Calculated properties

harmonic transition-state theory on RPBE//rev-vdW-DF2 gives the reaction AlH(CH3)Cl* → AlH(CH3)* + Cl* on Al/Ru-terminated RuAl(110) a base-10 logarithm of the forward reaction rate constant in s⁻¹ at 200 °C of 11.2, a base-10 logarithm of the forward reaction rate constant in s⁻¹ at 300 °C of 11.5, a base-10 logarithm of the forward reaction rate constant in s⁻¹ at 400 °C of 11.6, a log10 kb (s⁻¹ per site, unit coverages) at 300 °C of 10.8 and a log₁₀ of the surface reaction probability per collision from the gas phase at 300 °C of 0.0.

harmonic transition-state theory on rev-vdW-DF2 predicts that the reaction BH2N(C(CH3)(NCH3))(CH3)* → Me-amd* + BH2* on Ru(10-11) (Me-amd: N,N'-dimethylacetamidinate) (remark: this method missed its lab check on barriers; a lower, chelated state may have been missed) has a base-10 logarithm of the forward reaction rate constant in s⁻¹ at 200 °C of 2.2, a base-10 logarithm of the forward reaction rate constant in s⁻¹ at 300 °C of 4.2 and a base-10 logarithm of the forward reaction rate constant in s⁻¹ at 400 °C of 5.6.